First-principles data

unimolecular decomposition of SnF₂Cl₂(g) to SnF₂Cl(g) and Cl(g); PBE0-D3(BJ)//ωB97X-D3(BJ) (remark: not checked against measurements); 0 K bond dissociation energy: 3.49 eV
unimolecular decomposition of VI₄(g) to VI₃(g) and I(g); CCSD(T)//ωB97X-D3(BJ) (remark: not checked against measurements; some of this molecule's thresholds have a large triples correction); 0 K bond dissociation energy: 2.01 eV
gas-phase dissociation Y(OMe)2 → Y(OMe) + OCH3; PBE0-D3(BJ)//ωB97X-D3(BJ) (remark: not checked against measurements); 0 K bond dissociation energy: 4.41 eV
gas-phase dissociation SnCl2(NEtMe) → SnCl(NEtMe) + Cl; B2GP-PLYP-D3(BJ)//ωB97X-D3(BJ) (remark: not checked against measurements); 0 K bond dissociation energy: 2.13 eV
gas-phase dissociation Ti(NH2)3(NMe2) → Ti(NH2)2(NMe2) + NH2; PBE0-D3(BJ)//ωB97X-D3(BJ) (remark: not checked against measurements); 0 K bond dissociation energy: 3.57 eV
gas-phase dissociation AlH2(NEtMe2) → AlH(NEtMe2) + H; ωB97M-V//ωB97X-D3(BJ) (remark: not checked against measurements); 0 K bond dissociation energy: 2.35 eV
the gas-phase dissociation InH(NMe3) → InH + NMe3; PBE0-D3(BJ)//ωB97X-D3(BJ) (remark: not checked against measurements); 0 K bond dissociation energy: 0.53 eV
unimolecular decomposition of BCl(NH₂)₂(g) to B(NH₂)₂(g) and Cl(g); CCSD(T)//ωB97X-D3(BJ) (remark: not checked against measurements); 0 K bond dissociation energy: 5.29 eV
unimolecular decomposition of WCl₃(OH)(g) to WCl₂(OH)(g) and Cl(g); ωB97M-V//ωB97X-D3(BJ) (remark: not checked against measurements); 0 K bond dissociation energy: 3.77 eV
the gas-phase dissociation ZrFCl2 → ZrFCl + Cl; B2GP-PLYP-D3(BJ)//ωB97X-D3(BJ) (remark: not checked against measurements); 0 K bond dissociation energy: 5.37 eV
unimolecular decomposition of TeOF₄(g) to TeF₄(g) and O(g); ωB97M-V//ωB97X-D3(BJ) (remark: not checked against measurements); 0 K bond dissociation energy: 1.63 eV
unimolecular decomposition of MoOF₂(g) to MoF₂(g) and O(g); ωB97M-V//ωB97X-D3(BJ) (remark: not checked against measurements); 0 K bond dissociation energy: 6.64 eV
gas-phase dissociation SnF(dmamp) → Sn(dmamp) + F, dmamp: 1-dimethylamino-2-methyl-2-propoxo; PBE0-D3(BJ)//ωB97X-D3(BJ) (remark: not checked against measurements); 0 K bond dissociation energy: 5.32 eV
unimolecular decomposition of CClBr₂I(g) to CClBr₂(g) and I(g); r2SCAN-D4//ωB97X-D3(BJ) (remark: not checked against measurements); 0 K bond dissociation energy: 1.43 eV
the gas-phase dissociation Ni(C2H4)(CO) → Ni(C2H4) + CO; CCSD(T)//ωB97X-D3(BJ) (remark: not checked against measurements; some of this molecule's thresholds have a large triples correction); 0 K bond dissociation energy: 2.07 eV
the gas-phase dissociation GeCl2(C2H4) → GeCl(C2H4) + Cl; r2SCAN-D4//ωB97X-D3(BJ) (remark: not checked against measurements); 0 K bond dissociation energy: 3.50 eV
unimolecular decomposition of RuFCl₃(g) to RuFCl₂(g) and Cl(g); B2GP-PLYP-D3(BJ)//ωB97X-D3(BJ) (remark: not checked against measurements; a ground state's spin is unsure; an electronic state is unsure); 0 K bond dissociation energy: 2.47 eV
unimolecular decomposition of InH₂Cl(g) to InH₂(g) and Cl(g); PBE0-D3(BJ)//ωB97X-D3(BJ) (remark: not checked against measurements); 0 K bond dissociation energy: 4.15 eV
gas-phase dissociation EtC≡CEt → CH3CH2CCCH2CH2 + H, parent molecule: 3-hexyne; CCSD(T)//ωB97X-D3(BJ) (remark: not checked against measurements); 0 K bond dissociation energy: 4.33 eV
the gas-phase dissociation Ga(tBu)2 → Ga(tBu) + tBu; r2SCAN-D4//ωB97X-D3(BJ) (remark: not checked against measurements); 0 K bond dissociation energy: 0.96 eV
TeBr(NH₂)(g) dissociating to TeBr(g) and NH₂(g); PBE0-D3(BJ)//ωB97X-D3(BJ) (remark: not checked against measurements); 0 K bond dissociation energy: 2.26 eV
gas-phase dissociation ZrF4(NMe3) → ZrF3(NMe3) + F; B2GP-PLYP-D3(BJ)//ωB97X-D3(BJ) (remark: not checked against measurements); 0 K bond dissociation energy: 6.80 eV
the gas-phase dissociation SiCl3(NSi2H6) → SiCl3 + NSi2H6; CCSD(T)//ωB97X-D3(BJ) (remark: not checked against measurements); 0 K bond dissociation energy: 5.06 eV
the gas-phase dissociation WF5(SMe) → WF5 + SMe; PBE0-D3(BJ)//ωB97X-D3(BJ) (remark: not checked against measurements); 0 K bond dissociation energy: 2.34 eV
the gas-phase dissociation Et2S → CH3CH2S + C2H5, parent molecule: diethyl sulfide; ωB97M-V//ωB97X-D3(BJ) (remark: not checked against measurements); 0 K bond dissociation energy: 3.04 eV
the gas-phase dissociation SnMe2Cl2 → SnMe2Cl + Cl; r2SCAN-D4//ωB97X-D3(BJ) (remark: not checked against measurements); 0 K bond dissociation energy: 3.99 eV
gas-phase dissociation AsH2(OEt) → AsH2 + OEt; r2SCAN-D4//ωB97X-D3(BJ) (remark: not checked against measurements; a structure keeps a stray imaginary mode); 0 K bond dissociation energy: 2.59 eV
gas-phase dissociation SiMe3F → SiMe2F + CH3; B2GP-PLYP-D3(BJ)//ωB97X-D3(BJ) (remark: not checked against measurements); 0 K bond dissociation energy: 3.95 eV
gas-phase dissociation HfCl3(StBu) → HfCl2(StBu) + Cl; r2SCAN-D4//ωB97X-D3(BJ) (remark: not checked against measurements); 0 K bond dissociation energy: 5.30 eV
the gas-phase dissociation YCl3(NHMe2) → YCl2(NHMe2) + Cl; r2SCAN-D4//ωB97X-D3(BJ) (remark: not checked against measurements); 0 K bond dissociation energy: 5.69 eV
unimolecular decomposition of RhF₄(g) to RhF₃(g) and F(g); r2SCAN-D4//ωB97X-D3(BJ) (remark: not checked against measurements); 0 K bond dissociation energy: 3.33 eV
gas-phase dissociation SiF2(OMe) → SiF2 + OCH3; ωB97M-V//ωB97X-D3(BJ) (remark: not checked against measurements); 0 K bond dissociation energy: 2.61 eV